Formula; Symmetry; Case; lab value; Functional; Remark; Result
triclinic Al3 In3 P2 Sb4; P1, no. 1; neutral missing P atom (VP) (next to 3 Al and 1 In), 24-atom host supercell; -; r2SCAN meta-GGA; -; "mean outward relaxation of the nearest neighbours around the defect -0.128 Å; largest atomic shift in the host crystal 1.005 Å"
trigonal As2 Au1 La1 Zn1; P3m1, no. 156; -; -; OFR2; doubtful: it includes the strain energy of another functional's geometry; formation energy -0.76 eV atom⁻¹
triclinic Au2 Cu3 Pt2; P1̄, no. 2; Zn atom occupying an Au lattice site (ZnAu), 1/8 substitution; -; DFT (PBEsol); -; substitution energy E_sub -0.78 eV
orthorhombic Ge2 Si1 Sn1; Pmc2₁, no. 26; -; -; r2SCAN meta-GGA; -; cell volume per atom 24.7 A^3/atom
orthorhombic F5 Fr1 Mn1 Rb1; Pmmm, no. 47; Ge atom occupying a Mn lattice site (GeMn), 1/4 substitution; -; r2SCAN+rVV10; -; "net spin magnetic moment per cell 4.999 μ_B; maximum site-projected spin moment 4.312 μ_B"
monoclinic Al2 Ca1 O6 Si1; Cc, no. 9; Ni atom occupying an Al lattice site (NiAl) (6-fold site), 1/8 substitution; -; HSE06 hybrid DFT; -; substitution energy E_sub 5.74 eV
AlBiSe; P21/m; sheet, 2 layers; -; rVV10; -; E_vac − E_CBM 3.81 eV
In2PAs; Pmm2; neutral In-on-P antisite (site 2 of 3), 32-atom cell, from the pure elements; -; SevenNet-l3i5+D3(BJ) (machine-learned potential); -; formation enthalpy 1.69 eV
CaMgCu; P4/nmm; Au substituting for Cu, 25% Au; -; PBEsol+D3(BJ); -; N(E) within ~0.4 eV of EF 0.562 states/eV per atom
trigonal S1 Sb2 Y3 (101̄0) surface; P3̄m1, no. 164; thickness t = 7.2 Å; -; HSE03; -; calculated band gap 0.00 eV
tetragonal Ca1 Ga3 Rh1; I4mm, no. 107; neutral missing Ga atom (VGa) (8-fold site), 25-atom host supercell; -; DFT (PBEsol); -; N(E) within ~0.4 eV of EF 0.523 states/eV per atom
monoclinic Bi4 Sb2 Se9; C2/m, no. 12; -; -; BLYP+D3; doubtful: it includes the strain energy of another functional's geometry; formation energy -0.33 eV atom⁻¹
monoclinic Cr1 F5; C2/c, no. 15; -; -; rVV10; -; maximum site-projected spin moment 0.827 μ_B
CaLa2Zn; P4mm; (110) surface, 5.2 Å film; -; v2-sregTM; -; work function Φ 2.92 eV
orthorhombic Ni1 Pt3 (110) surface; Pmmm, no. 47; thickness t = 4.4 Å; -; EAM (force field); -; surface formation energy 2.30 J/m²
cubic V1 W1 (111) surface; Fd3̄m, no. 227; thickness t = 14.1 Å; -; HISS; -; N(E) within ~0.2 eV of EF 0.677 states/eV per atom
Pt9AlSn2; P4/mmm; neutral Pt vacancy (site 3 of 4), 24-atom cell, from the pure elements; -; HSE06 hybrid DFT; doubtful: it includes the strain energy of another functional's geometry; formation enthalpy 1.48 eV
corundum-type In₂S₃ (112̄0) surface; -; thickness t = 9.9 Å; bulk In2S3 (β, tetragonal, spinel type, I41/amd): smallest direct gap = 2.03 eV; HSE06 hybrid DFT; -; calculated direct band gap 1.507 eV
beta-GaN; -; Ir atom occupying a Ga lattice site (IrGa), 1/16 substitution; -; r2SCAN meta-GGA; doubtful; maximum site-projected spin moment 0.904 μ_B
Zr4Mo3WSi4; C2/m; -; -; PET-MAD-S 1.6 (machine-learned potential); -; "transverse sound velocity vt of the polycrystalline aggregate 3.115 km/s; elastic-constant Debye temperature TD 401.9 K"
orthorhombic Ge1 S1 Se1; Pmm2, no. 25; -; -; PET-OMAD-S (machine-learned potential); doubtful: it includes the strain energy of another functional's geometry; formation energy -0.23 eV atom⁻¹
tetragonal In1 Pd3 Sn4 Sr2; P4̄m2, no. 115; -; -; r2SCAN meta-GGA; -; N(E) within ~0.4 eV of EF 0.413 states/eV per atom
cubic Ba1 Ir1 P1; P2₁3, no. 198; S atom occupying a P lattice site (SP), 1/8 substitution; -; HISS; -; N(E) within ~0.4 eV of EF 0.177 states/eV per atom
monoclinic Pt4 Rh3 Ru2 (100) surface; C2/m, no. 12; thickness t = 21.8 Å; -; r2SCAN+SOC; -; work function Φ 5.04 eV
rhombohedral Al1 V3 Zr2; R3̄m, no. 166; neutral vanadium-on-Al antisite, 24-atom host supercell; -; mBEEF; -; N(E) within ~0.4 eV of EF 1.404 states/eV per atom
tetragonal Al4 Pt2 Rh1 Ru1 (110) surface; P4mm, no. 99; thickness t = 8.7 Å; -; DFT (PBEsol); -; N(E) within ~0.2 eV of EF 0.354 states/eV per atom
tetragonal Pd9 Ta2 V1; P4/mmm, no. 123; neutral missing Pd atom (Va_Pd) (site 3 of 4), 24-atom host supercell; -; vdW-DF2; not the ground state; "N(E) within ~0.4 eV of EF 0.888 states/eV per atom; spin polarisation in the vicinity of the Fermi level 43.86 %; net spin magnetic moment per cell 6.091 μ_B; maximum site-projected spin moment 2.199 μ_B"
MgYHgTl; F-43m; neutral Tl-on-Y antisite, 32-atom cell, from the pure elements; -; r2SCAN-L; doubtful: it includes the strain energy of another functional's geometry; formation enthalpy 1.78 eV
Zr5Al2Sb; Fmmm; neutral Al vacancy, 32-atom cell, from the pure elements; -; LAK; doubtful: it includes the strain energy of another functional's geometry; formation enthalpy 2.41 eV
cubic Cu1 In8 Ir3; Pm3̄m, no. 221; -; -; r2SCAN meta-GGA; -; "N(E) within ~0.4 eV of EF 0.443 states/eV per atom; mixing energy relative to IrIn₂ and CuIn₂ in the Fm3̄m structure -2.086 meV per atom"
monoclinic Ge2 Si5 Sn1; Pm, no. 6; Ga atom occupying a Ge lattice site (GaGe) (next to 3 Si and 1 Sn), 1/8 substitution; -; r2SCAN meta-GGA; -; "lattice parameter along the a axis 6.905 Å; b lattice parameter 3.978 Å; unit-cell edge length c 6.941 Å; mean dopant–neighbour distance over the 4 closest atoms 2.447 Å; per-atom volume change ΔV/V0 0.012 %"
rhombohedral Au2 Ba1 In1; R3̄m, no. 166; La atom occupying a Ba lattice site (LaBa), 1/8 substitution; -; optB88-vdW; -; N(E) within ~0.4 eV of EF 0.585 states/eV per atom